At the binary-encounter-Bethe (BEB) theory on Hartree-Fock orbitals with an ωB97M-V threshold level, gaseous InMe2(NC4H8) (name: dimethyl(pyrrolidino)indium) (remark: not checked against measurements) shows a total cross section for ionization by electron impact at 50 eV of 21.2 Å², a total cross section for ionization by electron impact at 70 eV of 22.6 Å², a total cross section for ionization by electron impact at 100 eV of 22.0 Å², a total cross section for ionization by electron impact at 200 eV of 17.7 Å², a total cross section for ionization by electron impact at 500 eV of 10.5 Å² and a total cross section for ionization by electron impact at 1000 eV of 6.41 Å².